Simulation summary

hexagonal V2PtN [P63/mmc, No. 194] by r2SCAN => ⟨V_Bader⟩(V) 8.7 Å3, ⟨V_Bader⟩(Pt) 19.7 Å3, ⟨V_Bader⟩(N) 9.4 Å3
rhombohedral YNiIr2Al4 [R-3m, No. 166] by r2SCAN => ⟨V_Bader⟩(Y) 17.0 Å3, ⟨V_Bader⟩(Ni) 14.4 Å3, ⟨V_Bader⟩(Ir) 32.2 Å3, ⟨V_Bader⟩(Al) 8.2 Å3
tetragonal C10H6Br4Cl2HgN2 [P-4b2, No. 117] by r²SCAN+rVV10 => ⟨V_Bader⟩(Hg) 19.0 Å3, ⟨V_Bader⟩(C) 10.0 Å3, ⟨V_Bader⟩(N) 13.4 Å3, ⟨V_Bader⟩(H) 5.5 Å3, ⟨V_Bader⟩(Br) 35.0 Å3, ⟨V_Bader⟩(Cl) 29.2 Å3
cubic YSc6Se8 [Fm-3m, No. 225] by r2SCAN => ⟨V_Bader⟩(Y) 14.7 Å3, ⟨V_Bader⟩(Sc) 11.5 Å3, ⟨V_Bader⟩(Se) 30.5 Å3
BiAlRuO6 [P42nm] by r2SCAN => ⟨V_Bader⟩(Bi) 13.0 Å3, ⟨V_Bader⟩(Al) 3.3 Å3, ⟨V_Bader⟩(Ru) 10.5 Å3, ⟨V_Bader⟩(O) 12.2 Å3
orthorhombic Ti3PdZn2 [Pmmm, No. 47] by r2SCAN => ⟨V_Bader⟩(Ti) 11.7 Å3, ⟨V_Bader⟩(Pd) 21.1 Å3, ⟨V_Bader⟩(Zn) 18.0 Å3
monoclinic VSb(SeO3)4 [P21/c, No. 14] by r2SCAN => ⟨V_Bader⟩(V) 7.8 Å3, ⟨V_Bader⟩(Sb) 8.9 Å3, ⟨V_Bader⟩(Se) 16.3 Å3, ⟨V_Bader⟩(O) 15.2 Å3
rhombohedral KLiSr2I6 [R3, No. 146] by r²SCAN+rVV10 => ⟨V_Bader⟩(K) 21.9 Å3, ⟨V_Bader⟩(Li) 4.5 Å3, ⟨V_Bader⟩(Sr) 20.9 Å3, ⟨V_Bader⟩(I) 57.7 Å3
Zr3TiRu4 [Pmmm] by r2SCAN => ⟨V_Bader⟩(Zr) 12.8 Å3, ⟨V_Bader⟩(Ti) 9.9 Å3, ⟨V_Bader⟩(Ru) 21.2 Å3
tetragonal CaFeNiP2 [I-4m2, No. 119] by r2SCAN => ⟨V_Bader⟩(Ca) 12.4 Å3, ⟨V_Bader⟩(Fe) 11.6 Å3, ⟨V_Bader⟩(Ni) 12.2 Å3, ⟨V_Bader⟩(P) 18.9 Å3
tetragonal ZrTi2CuN [P4/mmm, No. 123] by r2SCAN => ⟨V_Bader⟩(Zr) 14.7 Å3, ⟨V_Bader⟩(Ti) 12.0 Å3, ⟨V_Bader⟩(Cu) 22.8 Å3, ⟨V_Bader⟩(N) 11.7 Å3
orthorhombic Ti2Sn3 [Cmce, No. 64] by r2SCAN => ⟨V_Bader⟩(Ti) 12.7 Å3, ⟨V_Bader⟩(Sn) 26.4 Å3
Y2RuPd [P4/mmm] by r2SCAN => ⟨V_Bader⟩(Y) 14.8 Å3, ⟨V_Bader⟩(Ru) 26.6 Å3, ⟨V_Bader⟩(Pd) 25.2 Å3
Mn2Fe21B6 [Fm-3m] by r2SCAN => ⟨V_Bader⟩(Mn) 11.9 Å3, ⟨V_Bader⟩(Fe) 10.9 Å3, ⟨V_Bader⟩(B) 8.7 Å3
rhombohedral Sr3Pt8Sn [R3m, No. 160] by r2SCAN => ⟨V_Bader⟩(Sr) 16.3 Å3, ⟨V_Bader⟩(Pt) 20.7 Å3, ⟨V_Bader⟩(Sn) 20.4 Å3
trigonal Y3As2S [P-3m1, No. 164] by r2SCAN => ⟨V_Bader⟩(Y) 15.5 Å3, ⟨V_Bader⟩(As) 32.8 Å3, ⟨V_Bader⟩(S) 29.1 Å3